Simulation summary

r²SCAN gives a neutral missing Si atom (site 3 of 6) in CGe6Si6Sn (P1) (28-atom cell, from the pure elements) an energy of formation of 1.40 eV.

r2SCAN+SOC gives the (11-20) surface of Pt4Cu3Al3 (P3m1) (6.2 Å film) (remark: doubtful) a density of states N(E) averaged over approximately EF ± 0.2 eV of 0.399 states/eV per atom.

HSE06+D3(BJ) predicts that a Br substitutional on S (site 1 of 4) in Bi5S4SbTe5 (P3m1) (1 in 12) has a theoretical widest DOS gap near the Fermi level EF of 0.391 eV and a theoretical highest occupied to lowest unoccupied eigenvalue gap of 0.000 eV.

GGA-PBEsol gives La3BiSe2 (P-3m1) a cell volume per atom of 29.8 A^3/atom.

r²SCAN gives BaMg2Ge2 (I4/mmm) an a of 4.666 Å and a c-axis lattice parameter of 11.36 Å. When BaMg2Ge2 (I4/mmm) is measured, a = 4.67, c = 11.33 Å (ThCr2Si2 type).

HSE predicts that neutral Te on the Ga site in BaGa2Se2Te2 (Cccm) (42-atom cell, from the pure elements) (remark: doubtful: it includes the strain energy of another functional's geometry) has an energy of formation of 3.23 eV.

vdW-DF-cx gives the (110) surface of Pd8Zn2Sb (C2/m) (3.9 Å film) a theoretical energy band gap of 0.00 eV.

LDA gives CdCuInS4Zn (I-4) (remark: doubtful: it includes the strain energy of another functional's geometry) an E_f of -0.68 eV atom⁻¹.

r²SCAN predicts that a neutral missing Ca atom in Ca2CuP3Pt7 (I-4m2) (26-atom cell, from the pure elements) has an energy of formation of 4.09 eV.

HSE gives a neutral Al-on-Nb antisite in NbNiCuAl (F-43m) (32-atom cell, from the pure elements) (remark: doubtful: it includes the strain energy of another functional's geometry) an energy of formation of -0.77 eV.

GGA-PBEsol predicts that a neutral Ca-on-Al antisite (site 3 of 3) in Ca2Pt3PdAl4 (P-4m2) (30-atom cell, from the pure elements) has an energy of formation of 1.65 eV.

r²SCAN predicts that a Sb substitutional on C in rhombohedral beta-CCuNS (1 in 8) has a total spin magnetic moment of the cell of 1 μB and a largest atomic spin magnetic moment of 0.516 μB.

optB88-vdW predicts that the (10-10) surface of Rb2AuCl (R-3m) (5.4 Å film) has a theoretical energy band gap of 2.56 eV.

rMS-RPBEl gives neutral Ti on the Na site in F6Na2Ti (P-31m) (27-atom cell, from the pure elements) (remark: doubtful: it includes the strain energy of another functional's geometry) an energy of formation of 1.06 eV.

HSE predicts that CdCu2SiTe4 (Fmm2) has a cell volume per atom of 28.2 A^3/atom.

r²SCAN gives the (110) surface of RuPtNi2Al2 (P4mm) (9.9 Å film) a vacuum work function of 4.95 eV.

r²SCAN predicts that a neutral missing Cu atom (next to 4 Al, 4 Cu and 4 Nb) in Al3Cu3NbTa (P4mm) (32-atom cell) has a density of states N(E) averaged over approximately EF ± 0.4 eV of 0.508 states/eV per atom.

MACE-MPA-0 (machine-learned potential) gives Sb substituting for Ge in Ta6AlGe (Pm-3) (1 in 4) an energy of substitution of 0.50 eV.

r²SCAN gives the (100) facet of BCCuY (P4/nmm) (3.5 Å film) a γ_surf of 1.91 J/m².

r²SCAN predicts that Ti substituting for Sc (next to 4 Pt and 4 Rh) in Sc3Rh2Pt (P4/mmm) (3.7% Ti) has a density of states N(E) averaged over approximately EF ± 0.4 eV of 0.543 states/eV per atom.

GGA-PBEsol gives a (0001) slab of Co5Ru2 (about 14 Å thick ({111} on the underlying cubic axes)) a vacuum work function of 5.33 eV.

HSE predicts that the (10-10) facet of AsCuMg (P63mc) (7.1 Å film) (remark: doubtful: it includes the strain energy of another functional's geometry) has a γ_surf of 1.01 J/m².

HSE gives S3Se3Ta4 (Pm) an E_f of -0.99 eV atom⁻¹.

r²SCAN gives a Ta substitutional on Nb (site 2 of 2) in CNb2 (Pnma) (1 in 16) an a of 10.97 Å, a lattice constant b of 3.093 Å, a c-axis lattice parameter of 4.974 Å, a ⟨d⟩ from the doped site to its 3 NNs of 2.194 Å and a relative change in mean atomic volume of -0.117 %.

r²SCAN predicts that GeNi3PdPtSi3 (Pm) has a density of states N(E) averaged over approximately EF ± 0.4 eV of 0.348 states/eV per atom and an alloy formation enthalpy from the Amm2 parent compounds Pd2Ni3GeSi3 and Pt2Ni3GeSi3 of -4.794 meV atom⁻¹.

MACE-MPA-0 (machine-learned potential) gives NbTa4W (P4/mmm) a Voigt–Reuss–Hill shear modulus of 49.50 GPa, a Young's modulus E in the Hill approximation of 138.0 GPa, an elastic stiffness coefficient c11 of 323.2 GPa, an elastic stiffness coefficient c12 of 179.1 GPa, an elastic stiffness coefficient c13 of 165.8 GPa and an elastic stiffness coefficient c33 of 285.1 GPa.

GGA-PBEsol predicts that the (100) facet of Ag3Pt (I4/mmm) (6.1 Å film) has a vacuum work function of 4.77 eV.

GAM gives a La substitutional on Ca (next to 8 Ag) in Ag2Ca3Ga (P4/mmm) (16.7% La) a density of states N(E) averaged over approximately EF ± 0.4 eV of 1.138 states/eV per atom.

AM05 gives a neutral La interstitial in La2Ni4P3 (I-4m2) (36-atom cell) a density of states N(E) averaged over approximately EF ± 0.4 eV of 0.406 states/eV per atom.

HSE gives an As substitutional on Se (site 1 of 5) in a sheet of NbS5Se5W4 (1 in 10) a theoretical widest DOS gap near the Fermi level EF of 1.659 eV and a theoretical highest occupied to lowest unoccupied eigenvalue gap of 0.000 eV.

GGA-PBEsol gives In substituting for Hg (site 2 of 2) in CdHg4Te5 (I-4m2) (25% In) (remark: doubtful) a c-axis lattice parameter of 32.44 Å.

GGA-PBEsol gives a neutral Pt vacancy (10-fold site) in Pt5InBi (P4/mmm) (28-atom cell) a density of states N(E) averaged over approximately EF ± 0.4 eV of 0.416 states/eV per atom.